We ran RPBE//rev-vdW-DF2 on Al(C2H5)3 adsorbate on gamma-TiAl(110) (Al termination) precovered with Cl at 8.8 nm⁻² (in-plane cell area 1.37 nm²) (remark: the same calculation in rev-vdW-DF2 missed its lab check on clean surfaces; the surface itself rearranges; the layer rearranges into a lower form than its reference; an adsorbed state may be short-lived; the search may have missed a lower arrangement of the layer; may include a further rebuilding of the surface; the layer is metastable) and found that its energy of adsorption (negative = exothermic) is 0.47 eV.